- fluorinated monoclinic HfO2(-111), with 18.3 F per nm², surface Hf atom (bonded to 5 F and 3 O; 1.8 Å below the surface's top heavy atom; one of 3 alike): r2SCAN ΔSCF on r2SCAN+rVV10 geometries (remark: its lab check passed, but had no case like this; the surface is metastable, as it has a lower form; its calibration, in a metal, may not carry over; less sure for a transition metal in a compound) Hf 4f7/2 core ionization energy (vacuum-level reference, calibrated using one measured peak) 24.59 eV
- SiOCN glass (H atomic fraction 11%, model stoichiometry Si40O40N18C10H14), reaction Si-N + H2O → Si-OH + H-N of one molecule with one Si-N bond, one representative 1.76 Å bond, attacked Si coordinated by 2 O and 2 N, leaving N by 3 Si at 119° and 124° to that bond: r2SCAN+rVV10 (remark: barely checked against measurements; the glass is a bond-switching model; probably about 0.2 eV too low, to judge by coupled cluster on molecules) barrier height from the molecule's lowest-energy configuration adjacent to the bond 2.01 eV
- gas-phase dissociative ionization e⁻ + La(tBu)Cl2 → LaCl2 + tBu⁺ + 2 e⁻: r2SCAN-D4//ωB97X-D3(BJ) (remark: not checked against measurements) thermochemical onset at 0 K 9.04 eV
- amorphous SiO2 surface with 4.1 OH nm⁻², etch step (*O)2SiF2 + HF(g) + HF(g) → (*O)SiF3 + *OH + HF(g) (HF breaking the Si-O back bond, with a second HF as the proton's relay; once the site has reacted with 1 HF), initial Si site coordination: 2 F at 1.57/1.57 Å + 2 O at 1.61/1.61 Å, A_cell = 1.45 nm²: HSE06-D3(BJ)//r2SCAN+rVV10 (remark: not checked against measurements; one patch of a glass that a learned potential made; one site of one small amorphous model; the surface is metastable, as it has a lower form) E_ads of both molecules together before reaction (negative if bound) -1.17 eV, energy change of reaction, separated reactants to products after desorption -0.50 eV, energy of the separated products relative to the separated reactants, at the most favourable site found -0.56 eV, ΔE from separated reactants to adsorbed products, prior to desorption -0.82 eV, E_des of the gaseous product 0.32 eV
- the gas-phase dissociative electron attachment e⁻ + In(OMe)3 → In(OMe)2 + OCH3⁻: r2SCAN-D4//ωB97X-D3(BJ) (remark: not checked against measurements) thermochemical onset at 0 K 1.11 eV
- diamond cubic silicon, manganese interstitial defect, charge +1, spin 2, about C3v symmetry, nucleus: Si with 4 Si at 2.35 to 2.36 Å, 4.53 Å from the atom with the most spin, mean of 6 alike: DFT-HSE06 atomic spin population (Voronoi partitioning) 0.003 electrons, site-projected net spin of s character (PAW sphere) 0.001 electrons, PAW-sphere p spin population of the atom 0.003 electrons
- a-InGaZnO4 obtained at a quenching rate of 3 K ps⁻¹, In atom (bonded to 6 O; 3.70 Å from the defect) at an O vacancy holding one H (charge +1; as H on metal; the missing O was bonded to 2 Ga and 1 Zn; nearest metals Ga at 1.8 Å, Ga at 2.0 Å, Zn at 2.7 Å, Zn at 2.9 Å and Zn at 3.2 Å): DFT-r2SCAN (remark: such values missed their lab check, which had only other elements; a learned potential made the glass) ¹¹⁵In NMR quadrupolar coupling parameter C_Q 188 MHz, EFG tensor asymmetry 0.70
- surface-bound HCN on PtSi (011) in the b < a < c axis setting, Si-terminated: detailed balance with unit sticking on optB88-vdW//rev-vdW-DF2 (remark: the same calculation in rev-vdW-DF2 missed its lab check on binding energies) log10(k_des/s⁻¹) at 200 °C 5.2, log10(k_des/s⁻¹) at 300 °C 7.2, log10(k_des/s⁻¹) at 400 °C 8.6
- N-MoOF3* on amorphous Si3N4 (4.3 NH2 nm⁻², 4.3 NH nm⁻²) formed from MoOF4 and N-H* by HF elimination, reaction MoOF3* + H2 → MoHF3(OH)*, lateral cell area 1.16 nm², under 10 Pa of gas: transition-state theory on rev-vdW-DF2//r2SCAN+rVV10 (remark: not checked against measurements; its edge-sharing tetrahedra may be unusually reactive; one patch of a glass that a learned potential made; the product can fall back, so it assumes a further step that takes 1 s; the slab has a lower form; with estimated vibrations) base-10 logarithm of the per-site net rate in s⁻¹ at 150 °C, assuming no competing reactions -26.8, base-10 logarithm of the per-site net rate in s⁻¹ at 250 °C, assuming no competing reactions -23.6, base-10 logarithm of the per-site net rate in s⁻¹ at 350 °C, assuming no competing reactions -21.4, base-10 logarithm of the per-site net rate in s⁻¹ at 450 °C, assuming no competing reactions -19.9
- gas-phase reaction LuF3 → LuF2 + F: a collision-limit estimate on PBE0-D3(BJ) (remark: not checked against measurements) log10 of the upper limit to the high-pressure-limit rate constant (s⁻¹) at 200 °C -50.0, log10 of the upper limit to the high-pressure-limit rate constant (s⁻¹) at 300 °C -38.3, log10 of the upper limit to the high-pressure-limit rate constant (s⁻¹) at 400 °C -30.1
- reaction Mo(PhEt)2* → Mo(cyclo[C(CHCH3)CHCHCHCHCH])(PhEt)* + H* on Mo(110) precovered with 4.6 CN per nm², 1.75 nm² cell, PhEt: ethylbenzene: r2SCAN+rVV10//rev-vdW-DF2 (remark: this method puts whole depositions too far uphill) ΔEr (each adsorbed species calculated separately) -0.62 eV
- SiCl adspecies on the Si termination of tetragonal WSi2(112): RPBE//rev-vdW-DF2 (remark: the same calculation in rev-vdW-DF2 missed its lab check) ΔE_form with SiH4, HCl and H2 gases as the energy reference -0.64 eV
- gaseous AsHEt, name: ethylhydridoarsenic: CCSD(T)//ωB97X-D3(BJ) (remark: not checked against measurements) first vertical ionization energy 8.46 eV, vertical electron affinity 0.92 eV, adiabatic electron affinity Eea 1.04 eV, negative-ion vertical detachment energy 1.02 eV
- an O vacancy near the interface of Al2O3 on 4H-SiC(0001), 0.5 Å into the amorphous Al2O3 from interface 2, the C face, (000-1), of 4H-SiC against Al2O3, at a site bonded to 1 Al + 1 C: HISS (remark: one site in one model; not converged with the cell's size; the same calculation in HSE06 missed its lab check) Fermi level above the 4H-SiC VBM at which charge states 0 and -2 have equal formation energy 1.98 eV
- amorphous In-Ga-Zn oxide (In:Ga:Zn = 4:1:1), In atom (bonded to 5 O; 3.90 Å from the defect) at an O vacancy (charge +2; the missing O was bonded to 3 In and 1 Zn; nearest metals In at 2.4 Å, In at 2.6 Å, Zn at 2.6 Å, In at 2.7 Å and In at 3.3 Å): HSE06 on r2SCAN geometries (remark: such values missed their lab check, which had only other elements; a learned potential made the glass; the sign means little, as η is near 1) ¹¹⁵In NMR quadrupolar coupling parameter C_Q -152 MHz
- CH2NC on Al/Co-terminated CoAl(110): r2SCAN+rVV10//rev-vdW-DF2 (remark: the same calculation in rev-vdW-DF2 missed its lab check; the slab's lower magnetic state isn't used) ΔE_form with CH4, NH3 and H2 gases as the energy reference 3.20 eV
- reaction 1.321 TaSi2(s) + TaCl5(g) → 0.4643 Ta5Si3(s) + 5/4 SiCl4(g): r2SCAN+rVV10//rev-vdW-DF2 (remark: this method missed its lab check, putting depositions too far uphill) electronic energy change of the reaction, ΔE -0.38 eV, thermodynamic driving force as ΔG of reaction at 200 °C, each gas at 1 bar -0.45 eV, thermodynamic driving force as ΔG of reaction at 300 °C, each gas at 1 bar -0.47 eV, thermodynamic driving force as ΔG of reaction at 400 °C, each gas at 1 bar -0.48 eV
- phosphorus-doped oxide (PSG) with 1 P per 8 Si (Si32P4O74 cell), one HF molecule, diffusion bottleneck in a single cell, its center 2.12 Å from the closest atom of the guest-free glass, closest contact d(H–O) = 1.96 Å: r2SCAN on r2SCAN+rVV10 geometries (remark: not checked against measurements; the glass is a bond-switching model; a lower path may be missing) gas permeation barrier, taken as the maximum insertion energy along the easiest path through the glass with respect to the free gas 0.07 eV, activation energy for diffusion, from the most stable site to the top of the easiest path through the glass 0.71 eV
- Si nitride Si-N scission by H3PO4 (Si(NH2)3-NHSiF3 cluster, aqueous phase), associative attack at 1 molar etchant, with 3 more water molecules included explicitly: ωB97M-V/C-PCM//B3LYP-D4 (remark: this method missed its lab check; the change with temperature is unreliable; probably overstates the barrier, as another protonated group would leave first; ωB97M-V's Si-N barriers are far below those from measured etch rates) log10(k_Eyring/s⁻¹) per bond at 80 °C with 1 mol/L etchant -8.1, log10(k_Eyring/s⁻¹) per bond at 160 °C with 1 mol/L etchant -4.4
- the reaction SiCH2CHCH2* → CH2CHCH2* + Si* on Ni-terminated δ-Ni2Si(100) (axes b < a < c): harmonic transition-state theory on r2SCAN+rVV10//rev-vdW-DF2 (remark: the same calculation in rev-vdW-DF2 missed its lab check on barriers; the surface itself rearranges) log10(k_rev/s⁻¹) at 300 °C, per site at unit coverages 5.6
- aqueous Al(OH)2(H2O)-SbH2, before any attack on the bond shown by the dash: B3LYP-D4/C-PCM Al–Sb distance to the leaving group 2.670 Å
- alpha-germanium monoselenide, yttrium at the germanium position: r2SCAN+rVV10 with HSE06 band edges + a hydrogenic model with r2SCAN's band mass (remark: this method missed its lab check) transition level ε(1+/0) measured from the VBM 1.35 eV, transition level ε(1+/0) measured down from the CBM 0.01 eV
- the aqueous conversion of [Al(C2H4NO2)(OH)(H2O)3]⁺ (octahedral, singlet, ligand bound by 1 amine N and 1 carboxyl O) to [Al(C2H5NO2)(OH)2(H2O)3]⁺ (octahedral, singlet, ligand bound by 1 carboxyl O, protonated at amine N), balanced by liquid water; ligand, in any protonation state: glycinate: PBE0-D3(BJ)/SMD//B3LYP-D4 with no outer waters (remark: not checked against measurements) ΔG° at 25 °C 22.6 kJ/mol
- rhenium (P63/mmc, no. 194), Al substituting for Re at the I2 intrinsic stacking fault on (0001): DFT-r2SCAN (remark: not checked against measurements; the reference site may not be converged) segregation energy at the site closest to the fault plane (negative = bound) 0.052 eV, ΔE_seg (most favorable site near the fault, negative = segregation favored) -0.061 eV
- reaction NH3* + I* → NH2* + HI* on Ru/Si-terminated CsCl-type RuSi(110): RPBE//rev-vdW-DF2 activation barrier from reactants adsorbed at infinite separation 1.97 eV
- gas-phase reaction HfCpCl3 + Si(OSiH3)3 → HfCpCl2 + SiCl(OSiH3)3, second reactant: a molecular model of an E′ centre, which is a threefold Si with an unpaired electron; surface modeled: silica: ωB97M-V//ωB97X-D3(BJ) (remark: not checked against measurements; strong spin-orbit coupling is left out) activation enthalpy at 298 K relative to the separated reactants on the doublet surface -1.3 kJ/mol
- one additional N atom incorporated in an amorphous Ti42Si8N50 matrix, avg. over cells, w/o ZPE: DFT-r2SCAN (remark: not checked against measurements; the glass itself settled at a site, which makes this unsure; a most stable site has a host atom moved to another place, and a lower one may have been missed; a learned potential made the glass) absorption energy per atom at the most stable site relative to N2 gas -2.34 eV
- MoSi2-type TaNi2, at the r2SCAN equilibrium geometry: r2SCAN+SOC (remark: the lattice has imaginary phonons at 295 K in one or more functionals) mean Fermi velocity vF 4.86 ×10⁵ m/s
- Cl-segregated Mo(110)/Ti(0001) coincidence interface, one solute atom per 1.05 nm², with Ti strained 1.4% and -0.6% to fit a 15:14 surface-cell match at 0.4° rotation: RPBE (remark: the same calculation in r2SCAN missed its lab check; an idealized interface, with no sites tried inside the Ti; the partner has distorted; a lower, rearranged form isn't counted; the host has moments that may be an artifact) Rice-Wang ΔW_sep per solute, solute retained on the cleaved Mo surface (< 0 embrittling) -4.29 eV
- Si DB with three O nearest neighbours near the interface of SiO2/4H-SiC, polar faces, 4.6 Å into the amorphous SiO2 from interface 1, the Si face, (0001), of 4H-SiC against SiO2, total charge 0, reaction: Si• + H2O → Si-OH + H: RPBE (remark: one path at one site in one model; a higher saddle may be missing; more than one step, with one saddle converged; not checked against measurements) activation energy of the forward reaction 0.38 eV, reverse barrier 0.59 eV
- La in place of Hf at the 180° domain wall on (010) in polar orthorhombic (Pca21) HfO2, with the tetragonal pattern kept and the polar layers in register, at -1% biaxial strain across the polar axis, charge -1, defect at (0, 0, 0) of the non-polar parent's cell, one defect per 53 Å² of wall, wall moving with oxygen staying in its cation tetrahedron: r2SCAN+rVV10 (remark: not checked against measurements) clean-wall barrier for an equal wall area 0.213 eV
- reaction IrCl(CO)(g) → Ir(CO)(g) + Cl(g): PBE0-D3(BJ)//ωB97X-D3(BJ) (remark: not checked against measurements) bond dissociation energy (BDE) at 0 K 3.51 eV